We ran r²SCAN+rVV10 on C5H6N4O5 (P21/c) and found that its average partial charge on carbon by Bader partitioning is 0.30 e, its average partial charge on hydrogen by Bader partitioning is 0.30 e, its average partial charge on oxygen by Bader partitioning is -0.54 e and its average partial charge on nitrogen by Bader partitioning is -0.15 e. We ran r²SCAN on AlAu₆Cu₂ (C2/m) and found that its density of states at the Fermi level is 0.27 per eV per atom. When Cl₄CsInMn (P2₁/m) is calculated with r²SCAN+U+rVV10, the average partial charge on cesium by Bader partitioning is 0.88 e, the average partial charge on manganese by Bader partitioning is 1.38 e, the average partial charge on indium by Bader partitioning is 0.77 e and the average partial charge on chlorine by Bader partitioning is -0.76 e. We ran r²SCAN+rVV10 on La3Ge3Cl2 (C2/m) and found that its (ρλ)_max (worst transport axis) is 331 ×10⁻¹⁶ Ω m². We ran r²SCAN on Al₄Y₃ (Cmcm) and found that its interband part of Im ε(ω) at a photon energy of 3 eV is 13 and its interband part of Im ε(ω) at a photon energy of 5 eV is 8.1. We ran r²SCAN on Ge₂MnTi₆ (P6̄2m) and found that its Ge quadrupolar coupling constant CQ (absolute value) is 31.0 MHz and its highest NQR transition frequency for Ge is 5.16 MHz. When Ga₃MgTi₅ (P6₃/mcm) is calculated with r²SCAN, the formation energy from the elements is -0.41 eV atom⁻¹. When F₂La₂SSe (P4mm) is calculated with r²SCAN, the V/N is 19.9 A^3/atom. When O₅SZr (C2/c) is calculated with r²SCAN, the formation energy from the elements is -2.39 eV atom⁻¹. We ran r²SCAN on B₄CeNi (I4/mmm) and found that its shear elastic modulus is 156 GPa, its modulus of elasticity is 370 GPa, its negative ratio of transverse to axial strain is 0.19, its density is 6.50 g/cm3, its bulk modulus under hydrostatic loading is 198 GPa and its universal elastic anisotropy (AU) is 0.08. We ran HSE on Ca4SnS5 (I4/mmm) and found that its theoretical Eg (direct) is 0.76 eV, its theoretical Eg (with SOC) is 0.71 eV and its theoretical lowest direct energy gap with spin–orbit effects is 0.71 eV. We ran r²SCAN on Cr₂MnSi (Immm) and found that its d ln M/d ln V is 6.54 and its bulk modulus under hydrostatic loading is 146 GPa. When InO₆Sr₂Zr (P2₁/c) is calculated with r²SCAN, the theoretical energy band gap is 0.00 eV. We ran r²SCAN on AgGaSr₂ (P4/mmm) and found that its position of the reflectivity dip is 680 nm and its dip reflectivity R_dip is 52 %. We ran r²SCAN on Mg6GaSn5 (P2/m) and found that its C46 is 3.5 GPa. When NbPd₂Ti (P4/mmm) is calculated with r²SCAN, the principal component of the electric field gradient at the niobium site is -0.69 ×10²¹ V/m², the EFG asymmetry parameter η at the Nb site is 0.00, the Nb quadrupolar coupling constant CQ (absolute value) is 5.35 MHz, the highest NQR transition frequency for Nb is 0.891 MHz, the principal component of the electric field gradient at the palladium site is -0.39 ×10²¹ V/m² and the EFG asymmetry parameter η at the Pd site is 0.00. When monoclinic C₅V₆ (C2/m) is calculated with r²SCAN, the interband part of Im ε(ω) at a photon energy of 3 eV is 15 and the interband part of Im ε(ω) at a photon energy of 5 eV is 12. When LiSH (Pmc21) is calculated with r²SCAN, the principal component of the electric field gradient at the lithium site is -0.018 ×10²¹ V/m², the EFG asymmetry parameter η at the Li site is 0.99, the Li quadrupolar coupling constant CQ (absolute value) is 0.017 MHz and the highest NQR transition frequency for Li is 0.010 MHz. When InPt₆Ta (P4/mmm) is calculated with r²SCAN, the interband part of Im ε(ω) at a photon energy of 0.5 eV is 7.9, the interband part of Im ε(ω) at a photon energy of 0.75 eV is 25, the interband part of Im ε(ω) at a photon energy of 1 eV is 28, the interband part of Im ε(ω) at a photon energy of 1.25 eV is 36, the interband part of Im ε(ω) at a photon energy of 1.5 eV is 43 and the interband part of Im ε(ω) at a photon energy of 2 eV is 36. When Fr2KInCl6 (Fm-3m) is calculated with r²SCAN+rVV10, the DOS-weighted average of E − E_VBM over occupied Cl 3p states is -0.89 eV. When MgCoSnF6 (P312) is calculated with HSE, the theoretical energy band gap is 4.78 eV. When PaPtRbTe₃ (Cmcm) is calculated with r²SCAN+rVV10, the electron band mass is 18.00 m_0. When NbPtTe₅ (Cmcm) is calculated with r²SCAN+rVV10, the C_abs/V of a small sphere in water (400–700 nm) is 13 μm²/μm³ and the C_abs/V of a small sphere in water (700–1350 nm) is 5.7 μm²/μm³. We ran r²SCAN on Cu2HgO (I41/amd) and found that its 3d orbital population per Cu atom (occupied states) is 9.6, its DOS-weighted average of E − E_VBM over occupied Cu 3d states is -2.11 eV, its 5d orbital population per Hg atom (occupied states) is 10, its DOS-weighted average of E − E_VBM over occupied Hg 5d states is -6.35 eV, its 2p orbital population per O atom (occupied states) is 5.2 and its DOS-weighted average of E − E_VBM over occupied O 2p states is -5.93 eV.